Computed values

At the transition-state theory on ωB97M-V//r2SCAN+rVV10 level, ZrCl4 adsorbed on a full inhibitor layer of (dimethylamino)trimethylsilane (bound by SiMe3(NMe2) + H* → SiC3H9* + C2H7N; 2.8 per nm²), less one molecule per cell, on amorphous SiO2 with 4.1×10¹⁴ OH/cm² (surface cell area 1.45 nm²) (remark: not checked against measurements; one patch of a glass that a learned potential made; the slab has a lower form; with estimated vibrations) shows a Arrhenius activation energy of molecular desorption (250 °C) of 1.07 eV, a log10 of the rate constant of molecular desorption in s⁻¹ (150 °C) of 4.6, a log10 of the rate constant of molecular desorption in s⁻¹ (250 °C) of 7.0 and a log10 of the rate constant of molecular desorption in s⁻¹ (350 °C) of 8.7.
At the PBEsol ΔSCF on r2SCAN+rVV10 geometries level, a surface Ga atom (bonded to 3 O, and to F of the adsorbate; 1.2 Å below the adsorbate-free surface's top heavy atom) beside intact adsorbed WF6 on bare amorphous InGaZnO4 substrate (adsorbed at an areal density of 0.86/nm²) (remark: its lab check passed, but had no case like this; one small patch, and a learned potential made the glass; partly dissociated, with a bond stretched by over 18%; its calibration, in a metal, may not carry over; a bond of the surface opens) shows a core-level Ga 2p3/2 binding energy (from the vacuum level of the adsorbate-free surface, calibrated to one measured line) of 1123.84 eV.
According to RPBE//r2SCAN+rVV10, the reaction N(g) → N(surface) on initially bare Mo(100), after adsorbing 7.6 N per nm² (0.79 nm² cell) (remark: r2SCAN+rVV10 missed its lab check; r2SCAN+rVV10's magnetism here may be an artefact) has a mean reaction energy (from zero up to this coverage) of -6.68 eV.
At the RPBE level, Al at the coincidence interface of Cu(111) with N-terminated WC-type TaN(0001) (one solute atom per 0.66 nm², matched at 4:3 surface cells, rotated by 30°, TaN strained by -0.6% and -0.6%) (remark: the same calculation in r2SCAN missed its lab check; an idealized interface, with no sites tried inside the TaN; the fracture surfaces are metastable) shows a Rice-Wang change in the work of separation per solute atom (negative if embrittling) (solute on the TaN fracture surface) of 0.03 eV.
At the DD-r2SCAN + one-dimensional multiphonon theory with HSE06 coupling level, Co_Hf in baddeleyite-type hafnium dioxide (spin magnetic moments of 4 and 5 μB in charge states +1 and 0, respectively, metastable in charge state +1) (remark: the same atoms are lower as another defect; may be a broken-symmetry spin state; the carrier changes its orbital on the way; the host also self-traps holes; from an extrapolated curve; near or past the s-wave limit, so it only shows fast capture; such values missed their lab check badly, and real capture can be far faster) shows a direct multiphonon capture cross-section at 300 K (hole capture at charge 0) of 5.2e-14 cm².
According to transition-state theory on r2SCAN+rVV10, the reaction Ru(dmbd)(CO)3 → C9H9O3Ru* + H* (dissociative adsorption; dmbd = 2,3-dimethylbutadiene) on Ru(0001)-(2×2)-O surface (0.25 ML, hcp sites) (1.01 nm² supercell) (remark: this method missed its lab check on barriers; a higher saddle may lie on the way) has a log10 of the rate constant of crossing the barrier in s⁻¹ (from the adsorbed state, 100 °C) of -10.1, a log10 of the rate constant of crossing the barrier in s⁻¹ (from the adsorbed state, 200 °C) of -5.2, a log10 of the rate constant of crossing the barrier in s⁻¹ (from the adsorbed state, 300 °C) of -2.0 and a log10 of the rate constant of crossing the barrier in s⁻¹ (from the adsorbed state, 400 °C) of 0.2.
At the DD-PBE0 on HSE06 geometries level, V_O–Ge_Al in alpha-aluminium oxide (space group R-3c, #167) (charge -2, spin 1/2, about C1 symmetry, nucleus: Al with 5 O at 1.78 to 2.19 Å, 2.36 Å from the atom with the most spin) shows a quadrupole coupling eQVzz/h of ²⁷Al of -13.4 MHz and a net spin on the atom (in its Voronoi cell) of 0.052 electrons.
At the r2SCAN level, Sc_Si in Si (elemental silicon) (spin magnetic moments of 0 and 1 μB in charge states +1 and 0, respectively, metastable in charge state 0) (remark: it has rearranged away from the named sites; such barriers missed their lab check, and real ones can be far lower) shows a Marcus capture barrier (hole capture at charge 0) of 0.06 eV.
At the r2SCAN level, a Ga atom (bonded to 5 O at 1.87 to 2.03 Å) in a-InGaZnO (In:Ga:Zn = 2:3:1) (melt-quench model no. 1, without defects) (remark: such values missed their lab check; a learned potential made the glass) shows a quadrupole coupling C_Q of ⁷¹Ga of 27.5 MHz and a field-gradient asymmetry η of 0.32.
At the r2SCAN+rVV10 level, isolated W atom on a suspended pristine 1T-PtSe2 monolayer (remark: not checked against measurements) shows a barrier to pass through the sheet from where it lands of 0.92 eV and a barrier to pass through the sheet from its deepest site of 1.06 eV.